Simulation summary

DFT-PBEsol run on orthorhombic Mn2FeCo (Imm2) finished: V/N = 10.7 Å³/atom